crystal & symmetry & method & remark & E$_{mix}$ (ref. Sc$_2$FeSiGe and Sc$_2$CoSiGe, both C2/m) [meV atom⁻¹] \\
\hline
CoFeSc$_4$Si$_2$Ge$_2$ & #8 & DFT-LDA & doubtful: it includes the strain energy of another functional's geometry & -0.104 \\